Calculated properties

1. KC (space group I4_1/acd), C-site B, 1 in 16: r2SCAN+D4 total spin moment per cell 1 Bohr magnetons, maximum atom-resolved spin moment 0.166 Bohr magnetons
2. anticotunnite dilithium oxide(010), 4.6 Å film: optB88-vdW surface energy σ 0.97 J/m2
3. In3Se2 (space group Fdd2): DFT (LDA) average DOS within approximately ±0.2 eV of the Fermi level 0.205 states/eV per atom
4. AgAl5(10-10) (space group P-3m1), 7.4 Å film: DFT-r2SCAN calculated band gap 0.00 eV
5. SrRu4Sb12 (space group Im-3), Sb-site In, 1 in 24: r2SCAN+SOC (remark: doubtful: it includes the strain energy of another functional's geometry) substitutional energy 0.91 eV
6. La2InGa (space group P4/mmm), Zn substituting for Ga, 1 in 8: DFT-r2SCAN cell length a 3.849 angstrom, lattice parameter c 7.793 angstrom, average bond length at the dopant site (8 nearest neighbors) 3.290 angstrom, per-atom volume change ΔV/V0 0.001 %
7. Ti3Te(111) (space group Pm-3m), 14.1 Å film: DFT (LDA) work function φ 3.66 eV
8. BaCu2GeS4 (space group P3_121), S-site O (site 1 of 2), 1 in 36: DFT-r2SCAN cell length a 6.197 angstrom, lattice parameter c 15.50 angstrom, per-atom volume change ΔV/V0 -0.701 %